Computed values

crystal	symmetry	system	functional	remark	result
Ba₂SrGa	P4/mmm	(110) facet, 8.7 Å thin film	PBEsol	-	work function 2.64 eV
As₄S₃Te₃	Cm	sheet, 1-layer-thick film	HSE06@PBE	doubtful	ionisation energy 6.20 eV
LaPt₂Zn₂	I4/mmm	-	LDA	doubtful: it includes the strain energy of another functional's geometry	ΔHf -0.75 eV/atom
BeZn₂SSe₂	Imm2	(100) facet, 7.6 Å thin film	sX-LDA	-	EA 3.34 eV
Ni2B	Pnma	neutral B interstitial, 24-atom cell, Ni-rich	r2SCAN	-	E_f 1.57 eV
Ti₂ZnAl	P4/mmm	neutral Ti vacancy, relative to the pure elements, supercell of 32 atoms	HSE06	doubtful: it includes the strain energy of another functional's geometry	E_f 1.88 eV
Mo₂SSeTe₂	P1	-	r2SCAN+rVV10	-	length of lattice vector a 3.394 angstrom; unit cell dimension b 5.847 angstrom; length of lattice vector c 7.209 angstrom
YZr₅In₆	Immm	-	PBEsol	-	volume 21.8 A^3/atom
MnCr2TaO8	Cmmm	-	PBEsol	not the ground state	electronic density of states near the Fermi level (within about 0.4 eV) 0.395 states/eV per atom; spin polarization near the Fermi level 52.07 %; GH 103.6 GPa; Young's modulus E in the Hill approximation 270.3 GPa; largest on-site spin moment 2.659 μ_B; isotropic Poisson ratio (VRH) 0.304
Zr₂MoSi₂	P4/mbm	neutral Zr vacancy, relative to the pure elements, supercell of 30 atoms	MS-PBEl	doubtful: it includes the strain energy of another functional's geometry	E_f 4.67 eV
In4Al2P3As3	Pmm2	neutral In vacancy (site 4 of 4), 24-atom cell, from the pure elements	SCAN+rVV10	doubtful: it includes the strain energy of another functional's geometry	E_f 3.04 eV
Mo₃FeS₄	P-1	-	PBEsol+DMFT	-	largest long-lived d-shell local moment in the paramagnetic state 3.024 μ_B; largest instantaneous d-electron local moment 3.122 μ_B
BiAsSe₃	R3m	-	r2SCAN+rVV10	-	ΔHf -0.23 eV/atom
VHfTaC₃	I4mm	-	SOGGA	doubtful: it includes the strain energy of another functional's geometry	ΔHf -0.64 eV/atom
CsCl-type CaPd	Pm-3m	-	HSE06	-	electronic density of states near the Fermi level (within about 0.4 eV) 0.326 states/eV per atom
Ga₄Al₄Te₃Se₅	P3m1	neutral Te vacancy (site 2 of 3), relative to the pure elements, supercell of 48 atoms	LDA	doubtful: it includes the strain energy of another functional's geometry	E_f 2.09 eV